[ωB97M-V/C-PCM//B3LYP-D4 with no outer waters] reaction of [SiO2(OH)2]²⁻ with C9H7NO in water to give [SiO2(C9H6NO)(OH)]²⁻ and H2O, ligand, in any protonation state: 8-hydroxyquinolinate (remark: not checked against measurements, and ωB97M-V/SMD's mean absolute error on binding constants is 9.3 log units): base-10 logarithm of the equilibrium constant at 25 °C = -1.9
[r2SCAN] CoAl (cobalt monoaluminide) (Pm-3m, cubic), relaxed [100] tensile loading at a fixed hydrostatic pressure of 4 GPa, with the pressurized crystal as the stress and strain reference (remark: run without spin, though a magnetic state lies lower at the highest stress; past the first instability in r2SCAN): lowest phonon frequency at 27.5% tensile strain (small-supercell wavevectors, translational modes excluded, negative if imaginary) = -0.51 THz, lowest phonon frequency at 30% tensile strain (small-supercell wavevectors, translational modes excluded, negative if imaginary) = -1.44 THz, lowest phonon frequency at 35% tensile strain (small-supercell wavevectors, translational modes excluded, negative if imaginary) = -2.36 THz, lowest phonon frequency at 55% tensile strain (small-supercell wavevectors, translational modes excluded, negative if imaginary) = -5.35 THz
[PBEsol on HSE06 geometries] beta-gallia (C2/m, monoclinic), Be substituting for Ga next to F substituting for O, defect charge +1, electron spin 1/2, Ga site with 4 Ga–O bonds averaging 1.84 Å and O site with 3 O–Ga bonds averaging 1.91 Å, symmetry approx. C1: net spin magnetization summed over all Be sites = 0.00 electrons, net spin magnetization summed over all F sites = 0.01 electrons, net spin magnetization summed over all Ga sites = -0.02 electrons, net spin magnetization summed over all O sites = 1.01 electrons
[harmonic transition-state theory on optB88-vdW//rev-vdW-DF2] the reaction Mo(CH2CHCH2)Cp(CO)2* → Mo(cyclo[CCHCHCHCH])(CH2CHCH2)(CO)2* + H* on Mo(110) precovered with 11.4 O per nm², 1.75 nm² cell (remark: the same calculation in rev-vdW-DF2 missed its lab check on clean surfaces' barriers; the layer has a lower arrangement that the search missed; the layer rearranges into a higher form than its reference, and a lower one may exist; may be too fast, as any rise to the separated fragments isn't counted): decadic logarithm of the reactive sticking coefficient at 300 °C in the absence of blocking by the layer = -11.3
[r2SCAN] interfacial O at coincident Cu(111)/W(110), 1.11 nm² of interface per solute atom, supercell with 10:8 surface cells, rotation angle 5.3°, in-plane strains in W of -0.3% and -2.3% (remark: not checked against measurements; an idealized interface, with no sites tried inside the W; the conductor would break within itself first): free-surface segregation energy from an interstitial site in bulk Cu (negative if bound) (solute on the W fracture surface) = -4.31 eV
[RPBE] Ge_Al substitution at the CSL Σ5 (310)[001] symmetric tilt boundary in θ CuAl2, area per solute atom of 0.91 nm² (remark: not checked against measurements): energy of the solute at its most stable segregation site minus that on a substitutional site in bulk CuAl2 = -0.13 eV
[LAK on r2SCAN geometries] amorphous Ga-Zn oxide (Ga:Zn = 5:1), Ga atom (with a share of the trapped electrons; neighbours O at 1.86, 1.87 and 1.94 Å; nearest metal Ga at 2.41 Å; 3.94 Å from the defect) at interstitial H (charge -1; as a hydroxyl; nearest metals Ga at 2.4 Å, Ga at 2.5 Å, Ga at 2.6 Å, Ga at 3.1 Å and Ga at 3.2 Å) (remark: such values missed their lab check; a learned potential made the glass; metals trap two of the electrons; includes a lasting rearrangement of the glass): ⁷¹Ga C_Q = -19.4 MHz, η_Q = 0.30
[TASK on r2SCAN geometries] As-doped ZnTe (F-43m, 2.8×10²⁰ cm⁻³, 1.56% of Te sites substituted), neutral dopants in a periodic supercell, lattice constants fixed at the undoped r2SCAN+rVV10 values, without SOC (remark: not checked against measurements): Fermi energy measured down from the top of the valence band in the dopant-free host with as many holes and a uniform neutralizing background = 0.104 eV
[ωB97X-D3(BJ)] gaseous MnCp(CO)(PF3), name: carbonyl(cyclopentadienyl)(trifluorophosphine)manganese (remark: a ground state's spin is unsure): spin population (Hirshfeld) of coordinated CO = 0.08, Hirshfeld spin population on the phosphorus trifluoride ligand = 0.04
[r2SCAN + one-dimensional multiphonon theory with HSE06 coupling] hexagonal La2O3 (P-3m1), C on La's site, net spin 0 μB at charge -1 and 1 μB at charge -2, in a metastable form at charge -1 (remark: it has rearranged away from the named sites; one charge is never the lowest (negative U); the same atoms are lower as another defect; from an extrapolated curve; such values missed their lab check badly, and real capture can be far faster): direct multiphonon electron capture cross-section at 300 K, charge state -1 = 4.2e-16 cm²
[ωB97M-V//ωB97X-D3(BJ)] vapor-phase oxidative addition (OA) step MoBr4 + CH4 → MoH(CH3)Br4 (remark: this method missed its lab check on transition metals' reaction enthalpies): enthalpy change of the reaction at 298 K = 222.5 kJ/mol, reaction Gibbs energy Δ_rG at 100 °C and 1 bar = 273.0 kJ/mol, reaction Gibbs energy Δ_rG at 200 °C and 1 bar = 285.8 kJ/mol, reaction Gibbs energy Δ_rG at 300 °C and 1 bar = 298.2 kJ/mol, reaction Gibbs energy Δ_rG at 400 °C and 1 bar = 310.2 kJ/mol
[r2SCAN] AlN (aluminium nitride), As substituting for Al, total spin moment of 0 μB in the +2 charge state and 1 μB in the +1 charge state (remark: one charge is never the lowest (negative U); such values missed their lab check): emission linewidth at 0 K for hole capture by the +1 charge state = 0.71 eV
[HSE06 ΔSCF on r2SCAN geometries] corundum (aluminium oxide), Hf substituting for Al next to Mg substituting for Al, charge 0, atom: O with 2 Al at 1.81 to 1.91 Å, 1 Hf at 1.95 Å and 1 Mg at 2.14 Å, 2.0 Å from the defect (remark: such values missed their lab check): O 1s BE shift vs. pristine crystal = -0.02 eV
[r2SCAN+rVV10] Wulff shape of tetragonal (P42/nmc) HfO2, indexed on the primitive cell, with water at a chemical potential of -1.0 eV from a free molecule's energy at 0 K, built from the faces (001), (100), (101), (110), (112) (remark: not checked against measurements): (101) facet area fraction = 24 %, (001) facet area fraction = 0.0 %, (112) facet area fraction = 40 %
[RPBE//rev-vdW-DF2] reaction Ru(CH3)Cp(CO)2* → Ru(CH3)(CO)2* + (Cp)* on Ru(0001) precovered with 7.5 NH per nm², cell cross-section 1.59 nm^2 (remark: the layer has a lower arrangement that the search missed; DFT didn't follow the whole path; an earlier saddle may be higher; the clean surface's value is doubtful; it binds differently on the clean surface): ΔE_TS relative to the clean surface (gas-phase reference for both) = 2.34 eV
[RPBE on r2SCAN geometries] IrAl (Pm-3m), Pt migration by the vacancy mechanism, on Ir's site, paired with a vacancy of Ir (remark: not checked against measurements): solute–vacancy binding enthalpy at 0 K (positive when the pair is bound) = 0.14 eV
[r2SCAN] amorphous In-Zn-O with In:Zn = 2:1, O atom (bonded to 4 In; 3.71 Å from the defect) at interstitial H (charge +1; as a hydroxyl; nearest metals In at 2.7 Å, In at 2.8 Å, Zn at 2.8 Å, In at 2.9 Å and In at 3.1 Å) (remark: not checked against measurements; a learned potential made the glass; without the cell's charged background, about 0.2 eV higher per unit of positive charge; with the core hole its sign may differ): initial-state O 1s core-level shift (CLS) from the mean O binding energy in the defect-free film = 0.76 eV, O 1s binding energy shift in the initial-state approximation, relative to the same atom without the defect = 0.11 eV
[HSE06] interstitial O near the interface of Al2O3 on Si(001), 0.5 Å into the amorphous Al2O3 from interface 2, the lower (001) face of Si against Al2O3, bonded to 2 Si at charge 0, bonded to 3 Al at charge -2 (remark: one site in one model): net spin polarization N↑ − N↓ in charge state 0 = 0.00 μB, closest-neighbor bond length of the O atom, to Si, charge state 0 = 1.613 Å, atomic charge of O in the intrinsic atomic orbital basis, charge state 0 = -0.87 e
[r2SCAN+rVV10] a shorted capacitor of polar (Pca21) Hf0.5Zr0.5O2 (111) between Ru(0001) electrodes, 6 cation planes thick, ordered alloy, hcp Ru strained to fit the film, abrupt single-domain model, polarization counted from cubic fluorite, with Mo in place of all the outermost cations and 1 O added for each outermost cation at its top interface, polarized toward the top interface, planes counted from the interface that the polarization points away from (remark: not checked against measurements; the film became distorted at an interface): out-of-plane polar shift between the cation and anion sublattices at cation layer 1 = 0.18 Å, out-of-plane polar shift between the cation and anion sublattices at cation layer 2 = 0.21 Å, out-of-plane polar shift between the cation and anion sublattices at cation layer 3 = 0.20 Å, out-of-plane polar shift between the cation and anion sublattices at cation layer 4 = 0.21 Å, out-of-plane polar shift between the cation and anion sublattices at cation layer 5 = 0.24 Å, out-of-plane polar shift between the cation and anion sublattices at cation layer 6 = 0.22 Å
[r2SCAN] 4H-carborundum, P substituting for Si next to a C vacancy, C(k) and Si(k) sites, spin moment 0 μB in the +1 charge state and 1 μB in the 0 charge state, with the +1 state in a metastable geometry (remark: the carrier changes its orbital on the way; such barriers missed their lab check, and real ones can be far lower): Marcus barrier for electron capture in charge state +1 = 0.12 eV, classical hole capture barrier at charge 0 from the configuration coordinate diagram = 1.25 eV, Marcus hole-capture barrier, q = 0 = 0.67 eV
[HISS] GaAs (gallium(III) arsenide), Ga-on-As antisite next to an As vacancy, total magnetization (μB): 0 for q = +1, 1 for q = 0, metastable minimum for q = 0 (remark: from an extrapolated curve; such barriers missed their lab check, and real ones can be far lower): classical thermal barrier for electron capture from the 1D configuration-coordinate model, starting charge state +1 = 0.03 eV
[rev-vdW-DF2] bare Pt(111), ordered monolayer of the carboxylic acid C7H5F9O2 (R-COOH → RCOO* + ½ H2, R = 1H,1H,2H,2H-perfluorohexyl), 3.75 molecules per nm², 1 per cell (remark: not checked against measurements): reaction energy per molecule relative to the uncoated surface and gas-phase molecules (negative = favorable) = -0.62 eV, area-normalised energy of reaction between the uncoated substrate and the vapour (negative when exothermic) = -2.3 eV/nm², substrate work function before coating = 5.97 eV
[r2SCAN] ZrN (zirconium mononitride) (Fm-3m, cubic), solute Ca atoms, element-rich limits at μ_i = μ_i(pure element) or where a vacancy formation energy reaches zero, other compounds neglected (remark: this method missed its lab check): Zr-rich equilibrium activation enthalpy of diffusion via V_Zr, with its most stable site as the zero of energy = 6.66 eV, equilibrium activation energy for diffusion by the Zr vacancy mechanism, relative to its most stable site (N-rich limit) = 4.44 eV
[HSE06 on r2SCAN+rVV10 geometries] (Zn, Hf) co-doped layered hexagonal Al0.75Sc0.25N with 4.17% Zn and 4.17% Hf on the cation sites, layers held flat, no applied stress, one SQS realization with cell contents Al32Sc12Hf2Zn2N48 (remark: not checked against measurements): energy relative to the wurtzite-type (B4) structure = 91.9 meV per formula unit
[HSE06 on r2SCAN geometries] amorphous In-Ga-O with In:Ga = 2:1, O atom (bonded to 3 In; 3.11 Å from the defect) at an O vacancy holding one H (charge +1; as H on metal; the missing O was bonded to 2 In and 1 Ga; nearest metals Ga at 1.9 Å, In at 2.1 Å, In at 2.2 Å, In at 3.4 Å and In at 3.6 Å) (remark: such values missed their lab check; a learned potential made the glass): NQCC C_Q for ¹⁷O = 3.50 MHz
[LAK with a full core hole on r2SCAN geometries] amorphous Ga-Zn oxide (Ga:Zn = 1:5), O atom (neighbours Ga at 1.90 Å (which has 4 O), Zn at 2.00 Å (4 O), Zn at 2.03 Å (4 O), Zn at 2.12 Å (4 O)), defect-free, quenched sample 5, 1 eV broadening, energy scale calibrated to ZnO's measured peak (remark: such values missed their lab check; a learned potential made the glass): O K-edge absorption onset at a cross section of 0.25 Mb = 532.52 eV, O K-edge XAS intensity-weighted average energy (IWAE, 528–548 eV) = 538.58 eV, E_peak (O K-edge XAS, peak 1 of 2) = 534.2 eV, absorption peak position E_peak at the O K edge (peak 2 of 2) = 544.8 eV
[r2SCAN] C (carbon) (Fd-3m, cubic), interstitial hydrogen atom at the Frank partial dislocation bounding an extrinsic stacking fault, Burgers vector 1/3⟨111⟩, line along ⟨110⟩, fault plane (111), core structure: 5/7 ring, with every atom fourfold, one defect per 10.1 Å of line: nearest-neighbor distance of H at the dislocation core, charge state 0 = 1.09 Å, Löwdin charge on H at the dislocation core in charge state 0 = 0.18 e, m_Hirshfeld(H) at the dislocation core, q = 0 = 0.04 μB, distance of the lowest-energy site from the dislocation core centre, charge state 0 = 1.5 Å, percentage excess in Voronoi volume, in the pristine core, at its preferred site in charge state 0 = 9.5 %
[r2SCAN with a full core hole] amorphous InGaZnO_x (In/Ga/Zn molar ratio 5/1/3), O atom (neighbours Zn at 1.97 Å (which has 4 O), In at 2.18 Å (5 O), In at 2.20 Å (6 O), In at 2.25 Å (6 O)), sample 5, generated by quenching, no defect introduced, smeared by 1 eV, energy axis anchored to the peak position measured for ZnO (remark: such values missed their lab check; a learned potential made the glass): O K-edge absorption onset at a cross section of 0.25 Mb = 531.81 eV, O K-edge XAS intensity-weighted average energy (IWAE, 528–548 eV) = 538.18 eV, E_peak (O K-edge XAS, peak 1 of 3) = 534.2 eV, absorption peak position E_peak at the O K edge (peak 2 of 3) = 536.3 eV, O K-edge absorption peak energy (3rd of 3 peaks) = 538.2 eV
[PW6B95-D3(BJ)//ωB97X-D3(BJ)] the gas-phase protolysis TiCpCl3 + N2H4 → Ti(NH2NH)CpCl2 + HCl (remark: the same calculation in ωB97M-V missed its lab check on activation energies; one step's saddle wasn't found in DFT): ΔH_TS (298 K, singlet, step 1 of 2, vs. separated reactants) = 4.5 kJ/mol
[transition-state theory on r2SCAN+rVV10] a single Si adatom on bare InP(110) (remark: this method missed its lab check on barriers; the adatom is metastable, as it's lower once it enters or rearranges the surface): site-to-site jump frequency per path along the easiest direction at 25 °C = 230000 s⁻¹, site-to-site jump frequency per path along the easiest direction at 100 °C = 7.1e+06 s⁻¹, site-to-site jump frequency per path along the easiest direction at 250 °C = 3.6e+08 s⁻¹, site-to-site jump frequency per path along the easiest direction at 400 °C = 3.1e+09 s⁻¹
[PBEsol on r2SCAN geometries] ZrC (Fm-3m), Pt migration by the interstitial mechanism (remark: not checked against measurements): 3D migration barrier = 2.71 eV, dissolution energy of Pt at the rate-limiting saddle point (reference: bulk platinum) = 8.54 eV, energy of the true interstitial relative to the lowest-energy configuration, in which it occupies a host site = 2.37 eV, diffusion barrier between interstitial sites, excluding paths that rest on a host atom's site = 0.35 eV
[r2SCAN on r2SCAN+rVV10 geometries] bare β-Si3N4(0001), reacted ClF3 (split into Cl (on N) and 3 × F (on Si)), coverage 0.67 per nm² (remark: the surface is metastable, as it has a lower form; other products may be lower): adsorbate-induced vacuum level shift relative to the adsorbate-free surface = 0.37 eV